Calculated properties

With r2SCAN on r2SCAN+rVV10 geometries, we obtain for a surface Ga atom (bonded to 4 N; 0.8 Å below the surface's top heavy atom; one of 6 alike) of clean GaN(10-10) surface a Bader charge of Ga (ground state) of 1.63 e and a Bader charge of Ga (with the core hole, counting its charge) of 1.96 e.